{"compound": "In2AlGaSe6", "space_group": "P1", "method": "rev-vdW-DF2", "remark": "doubtful: it includes the strain energy of another functional's geometry", "excess enthalpy over a mechanical mixture of Cc InGaSe3 and Cc InAlSe3 [meV per atom]": 0.419}